Computed values

At the r2SCAN+rVV10//rev-vdW-DF2 level, CH₂CHNH₂/NiSi(010) (Ni/Si-terminated, axis convention b < a < c) (remark: the same calculation in rev-vdW-DF2 missed its lab check on binding energies) shows a harmonic free energy of adsorption at 10 Pa (200 °C) of -1.33 eV, a harmonic free energy of adsorption at 10 Pa (300 °C) of -1.03 eV and a harmonic free energy of adsorption at 10 Pa (400 °C) of -0.73 eV.
At the rev-vdW-DF2 level, CH₂NH/Al₃Ti(110) (Al-terminated) (remark: this method missed its lab check on binding energies) shows a harmonic free energy of adsorption at 10 Pa (200 °C) of -0.24 eV, a harmonic free energy of adsorption at 10 Pa (300 °C) of 0.03 eV and a harmonic free energy of adsorption at 10 Pa (400 °C) of 0.30 eV.
According to rev-vdW-DF2, Ni(CO)₄* on the Ni-terminated δ-Ni₂Si(100) surface (axes b < a < c) (remark: this method missed its lab check on binding energies; some starts fell apart, so it may be short-lived) has a harmonic free energy of adsorption at 10 Pa (200 °C) of -0.73 eV, a harmonic free energy of adsorption at 10 Pa (300 °C) of -0.47 eV and a harmonic free energy of adsorption at 10 Pa (400 °C) of -0.21 eV.
According to optB88-vdW//rev-vdW-DF2, SiCl₃OCH(CH₃)₂ adsorbed on the Si-terminated C54 TiSi₂(111) surface (remark: the same calculation in rev-vdW-DF2 missed its lab check on binding energies) has a harmonic free energy of adsorption at 10 Pa (200 °C) of 0.60 eV, a harmonic free energy of adsorption at 10 Pa (300 °C) of 0.87 eV and a harmonic free energy of adsorption at 10 Pa (400 °C) of 1.13 eV.
At the r2SCAN+rVV10//rev-vdW-DF2 level, C₂H₄ on Ru(10-15) (remark: the same calculation in rev-vdW-DF2 missed its lab check on binding energies) shows a harmonic free energy of adsorption at 10 Pa (200 °C) of -0.85 eV, a harmonic free energy of adsorption at 10 Pa (300 °C) of -0.60 eV and a harmonic free energy of adsorption at 10 Pa (400 °C) of -0.36 eV.
According to r2SCAN+rVV10//rev-vdW-DF2, cyclo[CH2CH2CH2CH2CH2] adsorbed on N/Ti-terminated TiN(100) (remark: the same calculation in rev-vdW-DF2 missed its lab check on binding energies) has a harmonic free energy of adsorption at 10 Pa (200 °C) of 0.61 eV, a harmonic free energy of adsorption at 10 Pa (300 °C) of 0.84 eV and a harmonic free energy of adsorption at 10 Pa (400 °C) of 1.07 eV.
According to rev-vdW-DF2, Al(CH₃)₂I on Mo(321) (remark: this method missed its lab check on binding energies; some starts fell apart, so it may be short-lived) has a harmonic free energy of adsorption at 10 Pa (200 °C) of -1.69 eV, a harmonic free energy of adsorption at 10 Pa (300 °C) of -1.39 eV and a harmonic free energy of adsorption at 10 Pa (400 °C) of -1.10 eV.
According to r2SCAN+rVV10//rev-vdW-DF2, the cyclo[CH(SiI₃)CHCHCHCH] ring on Si-terminated MoSi₂(112) (tetragonal phase) (remark: the same calculation in rev-vdW-DF2 missed its lab check on binding energies) has a harmonic free energy of adsorption at 10 Pa (200 °C) of -0.64 eV, a harmonic free energy of adsorption at 10 Pa (300 °C) of -0.31 eV and a harmonic free energy of adsorption at 10 Pa (400 °C) of 0.01 eV.
According to rev-vdW-DF2, c-CHCHCHCHCHCHCHCH/Cu(111) (remark: this method missed its lab check on binding energies) has a harmonic free energy of adsorption at 10 Pa (200 °C) of -0.47 eV, a harmonic free energy of adsorption at 10 Pa (300 °C) of -0.20 eV and a harmonic free energy of adsorption at 10 Pa (400 °C) of 0.07 eV.
At the optB88-vdW//rev-vdW-DF2 level, NH₃ adsorbed on Si-terminated MnP-type RhSi(011) (axes b < a < c) (remark: the same calculation in rev-vdW-DF2 missed its lab check on binding energies) shows a harmonic free energy of adsorption at 10 Pa (200 °C) of 0.01 eV, a harmonic free energy of adsorption at 10 Pa (300 °C) of 0.23 eV and a harmonic free energy of adsorption at 10 Pa (400 °C) of 0.45 eV.
According to rev-vdW-DF2, SiH3Cl adsorbed on Si-terminated NbSi2(10-12) (remark: this method missed its lab check on binding energies; some starts fell apart, so it may be short-lived) has a harmonic free energy of adsorption at 10 Pa (200 °C) of 0.21 eV, a harmonic free energy of adsorption at 10 Pa (300 °C) of 0.46 eV and a harmonic free energy of adsorption at 10 Pa (400 °C) of 0.71 eV.
At the RPBE//rev-vdW-DF2 level, HCHO/Al₃Ta(110) (Al-terminated) (remark: the same calculation in rev-vdW-DF2 missed its lab check on binding energies) shows a harmonic free energy of adsorption at 10 Pa (200 °C) of 0.46 eV, a harmonic free energy of adsorption at 10 Pa (300 °C) of 0.72 eV and a harmonic free energy of adsorption at 10 Pa (400 °C) of 0.99 eV.
At the r2SCAN+rVV10//rev-vdW-DF2 level, atomic F adsorbed on Si-terminated PtSi(011) (axes b < a < c) (remark: the same calculation in rev-vdW-DF2 missed its lab check on binding energies) shows a harmonic free energy of adsorption at 10 Pa (200 °C) of -4.68 eV, a harmonic free energy of adsorption at 10 Pa (300 °C) of -4.47 eV and a harmonic free energy of adsorption at 10 Pa (400 °C) of -4.26 eV.
According to optB88-vdW//rev-vdW-DF2, c-C(CH₂CH₃)CH₂CH₂CH₂CH/Rh(211) (remark: the same calculation in rev-vdW-DF2 missed its lab check on binding energies) has a harmonic free energy of adsorption at 10 Pa (200 °C) of -0.73 eV, a harmonic free energy of adsorption at 10 Pa (300 °C) of -0.45 eV and a harmonic free energy of adsorption at 10 Pa (400 °C) of -0.18 eV.
According to optB88-vdW//rev-vdW-DF2, TiBr3 adsorbed on Si-terminated TiSi(210) (axes b < c < a) (remark: the same calculation in rev-vdW-DF2 missed its lab check on binding energies) has a harmonic free energy of adsorption at 10 Pa (200 °C) of -1.89 eV, a harmonic free energy of adsorption at 10 Pa (300 °C) of -1.61 eV and a harmonic free energy of adsorption at 10 Pa (400 °C) of -1.33 eV.
At the optB88-vdW//rev-vdW-DF2 level, BF₃ on Ir(211) (remark: the same calculation in rev-vdW-DF2 missed its lab check on binding energies) shows a harmonic free energy of adsorption at 10 Pa (200 °C) of 0.73 eV, a harmonic free energy of adsorption at 10 Pa (300 °C) of 0.93 eV and a harmonic free energy of adsorption at 10 Pa (400 °C) of 1.13 eV.
According to RPBE//rev-vdW-DF2, AlHI₂ on Al-terminated θ-CuAl₂(001) (remark: the same calculation in rev-vdW-DF2 missed its lab check on binding energies) has a harmonic free energy of adsorption at 10 Pa (200 °C) of 0.10 eV, a harmonic free energy of adsorption at 10 Pa (300 °C) of 0.37 eV and a harmonic free energy of adsorption at 10 Pa (400 °C) of 0.64 eV.
According to optB88-vdW//rev-vdW-DF2, SiF₄/CoSi₂(111) (Si-terminated) (remark: the same calculation in rev-vdW-DF2 missed its lab check on binding energies) has a harmonic free energy of adsorption at 10 Pa (200 °C) of 0.80 eV, a harmonic free energy of adsorption at 10 Pa (300 °C) of 1.00 eV and a harmonic free energy of adsorption at 10 Pa (400 °C) of 1.21 eV.
At the r2SCAN+rVV10//rev-vdW-DF2 level, Ru(dmbd)(CO)3 adsorbed on Ru/Si-terminated CsCl-type RuSi(110) (dmbd: 2,3-dimethylbutadiene) (remark: the same calculation in rev-vdW-DF2 missed its lab check on binding energies) shows a harmonic free energy of adsorption at 10 Pa (200 °C) of 0.34 eV, a harmonic free energy of adsorption at 10 Pa (300 °C) of 0.62 eV and a harmonic free energy of adsorption at 10 Pa (400 °C) of 0.89 eV.
At the optB88-vdW//rev-vdW-DF2 level, CH₂CHCHO on Ni(111) (remark: the same calculation in rev-vdW-DF2 missed its lab check on binding energies) shows a harmonic free energy of adsorption at 10 Pa (200 °C) of -0.39 eV, a harmonic free energy of adsorption at 10 Pa (300 °C) of -0.11 eV and a harmonic free energy of adsorption at 10 Pa (400 °C) of 0.17 eV.
According to RPBE//rev-vdW-DF2, Al(C₂H₅)Cl₂(ads) on NiAl(110) with Al/Ni termination (remark: the same calculation in rev-vdW-DF2 missed its lab check on binding energies) has a harmonic free energy of adsorption at 10 Pa (200 °C) of 0.74 eV, a harmonic free energy of adsorption at 10 Pa (300 °C) of 1.01 eV and a harmonic free energy of adsorption at 10 Pa (400 °C) of 1.27 eV.
At the rev-vdW-DF2 level, C₂H₄/Mo₅Si₃(110) (Si-terminated) (remark: this method missed its lab check on binding energies) shows a harmonic free energy of adsorption at 10 Pa (200 °C) of -0.20 eV, a harmonic free energy of adsorption at 10 Pa (300 °C) of 0.04 eV and a harmonic free energy of adsorption at 10 Pa (400 °C) of 0.29 eV.
According to optB88-vdW//rev-vdW-DF2, AlFI₂(ads) on IrAl(110) with Al/Ir termination (remark: the same calculation in rev-vdW-DF2 missed its lab check on binding energies; some starts fell apart, so it may be short-lived) has a harmonic free energy of adsorption at 10 Pa (200 °C) of -1.73 eV, a harmonic free energy of adsorption at 10 Pa (300 °C) of -1.46 eV and a harmonic free energy of adsorption at 10 Pa (400 °C) of -1.20 eV.
At the RPBE//rev-vdW-DF2 level, SiH3N(C(CH3)(NCH3))(CH3) adsorbed on Sc/Si-terminated ScSi(010) (axes c < a < b) (remark: the same calculation in rev-vdW-DF2 missed its lab check on binding energies) shows a harmonic free energy of adsorption at 10 Pa (200 °C) of 0.66 eV, a harmonic free energy of adsorption at 10 Pa (300 °C) of 0.99 eV and a harmonic free energy of adsorption at 10 Pa (400 °C) of 1.31 eV.